According to r²SCAN+rVV10, Ni3 O5 Se1 (space group #146) (remark: doubtful: the cell and its end members may not have kept one structure) has a mixing enthalpy with respect to P-3m1 NiO<sub>2</sub> and P-3m1 NiSe<sub>2</sub> of 168.1 meV atom⁻¹.